Computed values

| formula | case | method | remark | minimum segregation energy over all sites, relative to a substitutional site in bulk WSi2 (negative if bound) [eV] |
|---|---|---|---|---|
| Sb-for-Si substitution at the (103)[010] symmetric tilt grain boundary in WSi2 with the C11b structure | areal solute density 1/1.00 nm⁻² | RPBE | not checked against measurements | -0.53 |